First-principles data

formula, space group, experimental value, theory, remark, result
hexagonal Te2SO3, #187, -, r2SCAN+rVV10, -, ρ_calc 3.64 g/cm^3; E_compound − E_competing phases 439 meV/atom; atomisation energy per atom 3.24 eV atom⁻¹; N(E_F) 0.53 per eV per atom
tetragonal KTcAs (potassium technetium arsenide), #129, -, r²SCAN, -, magnetic moment per atom 0.3 μB/atom
hexagonal Zr6Pb3C2O, #193, -, r²SCAN, -, E_f -1.0 eV atom⁻¹
monoclinic Sc2IrO5 (scandium iridium oxide), #15, -, r²SCAN, -, ρ_calc 6.74 g/cm^3; E_compound − E_competing phases 127 meV/atom; atomisation energy per atom 6.31 eV atom⁻¹
Ti8OsCu2Te, Pmmm, -, HSE06+D3, -, magnetic moment per atom 0.0 μB/atom
rhombohedral holmium oxide bromide (HoOBr), #166, -, r2SCAN+rVV10, 4f moments left out, magnetic moment per atom 0.0 μB/atom
orthorhombic ZnCrN2 (zinc chromium nitride), #33, -, r²SCAN, -, ρ_calc 5.37 g/cm^3; atomisation energy per atom 4.05 eV atom⁻¹; N(E_F) 0.081 per eV per atom
orthorhombic calcium metastannate, -, "density = 5.572 g/cm³ (perovskite type, X-ray cell volume)", r²SCAN, -, ρ_calc 5.55 g/cm^3; E_compound − E_competing phases -24 meV/atom; atomisation energy per atom 5.27 eV atom⁻¹